Crystal	Symmetry	System	Theory	Result
monoclinic TlOsHCl<sub>6</sub>	Cm, no. 8	-	r2SCAN+rVV10	EFG asymmetry parameter η at the Tl site 0.40; zz component of the Os electric-field-gradient tensor in its principal axis system 29.0 ×10²¹ V/m²; EFG asymmetry parameter η at the Os site 0.75; magnitude of C<sub>Q</sub>(Os) 602 MHz; frequency of the uppermost Os NQR line 328 MHz
monoclinic Ir<sub>2</sub>GeSi	P2<sub>1</sub>/m, no. 11	-	r2SCAN	EFG asymmetry parameter η at the Si site 0.30
orthorhombic TaNiPt<sub>4</sub>	Cmmm, no. 65	-	r2SCAN	EFG asymmetry parameter η at the Ta site 0.19
orthorhombic TaIr<sub>2</sub>Zn	Pmmm, no. 47	-	r2SCAN	EFG asymmetry parameter η at the Ta site 0.04; zz component of the Ir electric-field-gradient tensor in its principal axis system 17.7 ×10²¹ V/m²; EFG asymmetry parameter η at the Ir site 0.01
orthorhombic La<sub>2</sub>Mg<sub>4</sub>CoIr	Amm2, no. 38	-	r2SCAN	EFG asymmetry parameter η at the Co site 0.59; zz component of the Ir electric-field-gradient tensor in its principal axis system 29.4 ×10²¹ V/m²; EFG asymmetry parameter η at the Ir site 0.95
monoclinic TlPbHgCl<sub>5</sub>	C2/c, no. 15	-	r2SCAN+rVV10	EFG asymmetry parameter η at the Tl site 0.15; zz component of the Hg electric-field-gradient tensor in its principal axis system -11.1 ×10²¹ V/m²; EFG asymmetry parameter η at the Hg site 0.44
orthorhombic FeRh<sub>2</sub>Ir	Cmmm, no. 65	-	r2SCAN	EFG asymmetry parameter η at the Fe site 0.50; EFG asymmetry parameter η at the Rh site 0.03; zz component of the Ir electric-field-gradient tensor in its principal axis system -3.10 ×10²¹ V/m²; EFG asymmetry parameter η at the Ir site 0.17
rhombohedral Cu<sub>6</sub>MgS<sub>6</sub>	R-3m, no. 166	-	r2SCAN	EFG asymmetry parameter η at the Mg site 0.00
ScNiIrSi2	I-4m2	-	r2SCAN	EFG asymmetry parameter η at the Si site 0.83
tetragonal Ti<sub>2</sub>MnCoPt<sub>2</sub>Ga<sub>2</sub>	P-4m2, no. 115	-	r2SCAN	EFG asymmetry parameter η at the Ga site 0.11
Ba6CuAu	P-31c	197Au Mössbauer spectrum	r2SCAN	EFG asymmetry parameter η at the Au site 0.00
Ba2PdPt3Ga4	P-4m2	-	r2SCAN	EFG asymmetry parameter η at the Ba site 0.17
orthorhombic Y<sub>3</sub>Au<sub>4</sub>Sn<sub>2</sub>Si<sub>2</sub>	Immm, no. 71	-	r2SCAN	EFG asymmetry parameter η at the Si site 0.81
BaLaAuS3	Cmcm	-	r2SCAN+rVV10	EFG asymmetry parameter η at the La site 0.02
orthorhombic Ba<sub>2</sub>MgGa	Cmcm, no. 63	-	r2SCAN	EFG asymmetry parameter η at the Ba site 0.22; zz component of the Mg electric-field-gradient tensor in its principal axis system -1.75 ×10²¹ V/m²; EFG asymmetry parameter η at the Mg site 0.61
orthorhombic LaPt<sub>2</sub>Ga<sub>3</sub>	Cmcm, no. 63	-	r2SCAN	EFG asymmetry parameter η at the La site 0.09; zz component of the Pt electric-field-gradient tensor in its principal axis system -6.54 ×10²¹ V/m²; EFG asymmetry parameter η at the Pt site 0.15